{"compound": "Cu7IrAl8O16", "space_group": "C2/m", "system": "middle pair", "method": "Hartree-Fock", "remark": "doubtful: it includes the strain energy of another functional's geometry", "energy of the pair relative to the two isolated defects [eV]": -0.640}